We ran HSE06 (partly with r2SCAN force constants) + T-matrix and Boltzmann transport on a fluorine-on-arsenic substitution in ZB InAs (1E20 defects/cm3 of charge +2, F relaxes away from the ideal site, phonon scattering by carriers not included) (remark: the same calculation in r2SCAN missed its lab check on dopants that give free carriers) and found that its average mass-only phonon-defect scattering rate at 0.5 THz is 0.013 ns⁻¹, its average mass-only phonon-defect scattering rate at 1 THz is 0.25 ns⁻¹, its average mass-only phonon-defect scattering rate at 1.5 THz is 2.6 ns⁻¹ and its average mass-only phonon-defect scattering rate at 2 THz is 7.8 ns⁻¹.
When an N vacancy near the interface of SiO2 on the polar faces of GaN (1.3 Å into the GaN from interface 1, the Ga face, (0001), of GaN against SiO2, at a site bonded to 4 Ga) is calculated with HISS (remark: one site in one model; shallow levels aren't counted; the defect moves or rebonds away from this site; includes a wider rearrangement of the stack), the equilibrium charge state with EF = E_VBM of GaN is 3 e and the stable charge q at the GaN conduction-band edge Fermi level position is -1 e.
When an Al atom (bonded to 5 O at 1.75 to 1.99 Å; 4.0 Å into the amorphous Al2O3 from the electrode's outer plane) in a stack of amorphous Al2O3 between TiN(001) electrodes with 5.2 more O per nm² is calculated with r2SCAN meta-GGA (remark: one small model of the interface; the stack has a lower, rebuilt form), the q_Bader(Al) in the ground state is 2.60 e and the occupancy gain of the atom carrying the core hole (states within about ±1 eV of EF) is 0.00.
We ran ωB97M-V//r2SCAN+rVV10 on the reaction [C6H6N]* + HfI4 → I* + [C6H6N]HfI3 at a full inhibitor layer of aniline (bound by aniline + OH* → C6H6N* + H2O; 4.2 per nm²), less one molecule per cell, on a-HfO₂ (6.7 OH/nm²) (A = 1.19 nm² per cell) (remark: not checked against measurements; one patch of a glass that a learned potential made) and found that its overall energy change of reaction from isolated reactants to isolated products is 0.02 eV.
When the aqueous cleavage of the Si-O bond of Si(OH)2(O⁻)-OSiH3 (a cluster model of SiO2 in an alkali) by H3PO4 (3 added explicit waters, c(etchant) = 1 mol/L, along the associative path) is calculated with LC-ωPBE-D3(BJ)/SMD//B3LYP-D4 (remark: this method missed its lab check; the change with temperature is unreliable), the log10(k_Eyring/s⁻¹) per bond at 80 °C with 1 mol/L etchant is 3.2 and the log10(k_Eyring/s⁻¹) per bond at 160 °C with 1 mol/L etchant is 4.8.
When a rearranged form of bare β-Si3N4(0001), after replacing 2 N by 3 O at 5.3 places per nm² (surface area of 1.50 nm² per cell) is calculated with rev-vdW-DF2//r2SCAN+rVV10 (remark: a rebuilt layer, which a real surface needn't reach; the slab may be too thin), the vacuum level offset between the modified and unmodified surfaces (modified minus unmodified), referenced to the bulk-like region of the slab is 1.12 eV.
We ran rev-vdW-DF2 on the CCHCHC(C)C adsorbate on Ru(0001) and found that its net charge of the adsorbed species by Bader analysis is -1.45 e, its work function change upon adsorption at one adsorbate per 1.02 nm² is -0.34 eV and its highest harmonic wavenumber of the adsorbate is 3045 cm⁻¹.
When gaseous WI3⁻ (quintet, anion of: tungsten triiodide) is calculated with ωB97X-D3(BJ), the energy of zero-point vibrations is 0.043 eV.
When Sc-doped wurtzite GaN with Sc on 16.7% of cation sites ((0001) growth plane, +1% biaxial strain, disorder represented by a single quasi-random Ga₄₀Sc₈N₄₈ supercell) is calculated with r2SCAN+rVV10, the mean Born effective charge of Ga, ⊥ c is 2.68 e, the mean transverse (Born) effective charge Z*T of Ga for displacement and polarization along c is 2.79 e, the mean Born effective charge of Sc, ⊥ c is 2.99 e, the mean transverse (Born) effective charge Z*T of Sc for displacement and polarization along c is 3.33 e, the mean Born effective charge of N, ⊥ c is -2.73 e and the mean transverse (Born) effective charge Z*T of N for displacement and polarization along c is -2.88 e.
When an In atom (bonded to 5 O; 3.11 Å from the defect) at interstitial H (charge -1; as a hydroxyl; nearest metals In at 2.6 Å, In at 2.7 Å, In at 2.7 Å, Zn at 2.8 Å and Ga at 2.9 Å) in amorphous oxide with a metal composition of In:Ga:Zn = 5:1:6 is calculated with LAK on r2SCAN geometries (remark: such values missed their lab check, which had only other elements; a learned potential made the glass; metals trap two of the electrons, and in HSE06 such forms are almost never as stable as charge +1; includes a lasting rearrangement of the glass), the ¹¹⁵In quadrupolar coupling constant C_Q is -119 MHz.
When an O atom (bonded to 1 In and 3 Zn at 1.99 to 2.04 Å) in amorphous oxide with a metal composition of In:Ga:Zn = 4:2:3 (non-defective cell, melt-quench realization 4) is calculated with r2SCAN with semicore states (remark: such values missed their lab check; a learned potential made the glass), the ¹⁷O quadrupole coupling constant (C_Q) is -3.77 MHz.
We ran HSE06 hybrid DFT on substitutional defect Br_S in an unsupported 2H-MoS₂ sheet one monolayer thick (remark: such sites, shapes and spins missed their lab check) and found that its spin magnetic moment per supercell, charge state -1 is 2 Bohr magnetons, its dNN(Br–Mo), q = -1 is 2.66 Å and its atomic charge of Br by Bader partitioning, total charge -1 is -0.48 e.
We ran HSE06 hybrid DFT on wurtzite AlN with Sb on 25% of the cation sites (stress-free, one quasi-random Al36Sb12N48 cell) (remark: the same calculation in r2SCAN+rVV10 missed its lab check) and found that its electromechanical coupling coefficient k_t² is 0.2 %.
We ran optB88-vdW//rev-vdW-DF2 on the reaction 3 RhSi(s) + RhH(PF3)4(g) → 4/3 Rh2P(s) + 4/3 RhP2(s) + 3 SiF4(g) + 1/2 H2(g) (remark: this method missed its lab check, putting depositions too far uphill) and found that its electronic contribution to the reaction energy is -9.39 eV, its ΔrG at 200 °C, pi = 1 bar for every gas is -10.87 eV, its ΔrG at 300 °C, pi = 1 bar for every gas is -11.15 eV and its ΔrG at 400 °C, pi = 1 bar for every gas is -11.43 eV.
We ran r2SCAN-D4//ωB97X-D3(BJ) on the dissociation of an isolated TaH₃ molecule into TaH₂ and H⁻ upon capture of a free electron (remark: not checked against measurements; a ground state's spin is unsure) and found that its 0 K thermochemical threshold energy is 2.44 eV.
We ran HSE06 hybrid DFT on a single aluminum atom adsorbed on a suspended GaSe monolayer (remark: one charge is never the lowest in HSE06 (negative U); such values missed their lab check) and found that its transition level ε(0/+) measured from the VBM is 2.19 eV, its transition level ε(0/+) measured down from the CBM is 0.65 eV, its (+1/0) charge transition level relative to the vacuum level is -4.12 eV, its transition level ε(−/0) measured from the VBM is 2.19 eV, its transition level ε(−/0) measured down from the CBM is 0.66 eV and its (0/-1) charge transition level relative to the vacuum level is -4.12 eV.